At the r2SCAN+rVV10 level, the reaction O-H* + MoF6 → O-MoF5* + HF at a full inhibitor layer of bis(dimethylamino)dimethylsilane (bound by SiMe2(NMe2)2 + H* → SiC4H12N* + C2H7N; 2.1 per nm²) on a-SiO2 with an OH site density of 4.1 sites/nm² (1.45 nm² surface unit cell) (remark: not checked against measurements; one patch of a glass that a learned potential made; the slab has a lower form) shows an apparent activation energy relative to the separated reactants of 0.55 eV, an Ea from the adsorbed state of 1.19 eV, a reaction energy before product desorption, relative to the separated reactants of 0.34 eV and a reaction energy between isolated reactants and isolated products of 0.21 eV. At the rev-vdW-DF2//r2SCAN+rVV10 level, the reaction C5H14NSi* + NH3 → SiMe3(NMe2) + NH2* at a full inhibitor layer of (dimethylamino)trimethylsilane (bound by SiMe3(NMe2) → SiC5H14N* + ½ H2; 2.0 per nm²) on bare W(110) (1.48 nm² cell) (remark: r2SCAN+rVV10 missed its lab check on layers' densities and losses) shows an apparent activation energy relative to the separated reactants of 0.78 eV, a reaction energy before product desorption, relative to the separated reactants of -0.76 eV, a reaction energy between isolated reactants and isolated products of 0.00 eV and a desorption energy of the gaseous by-product of 0.76 eV.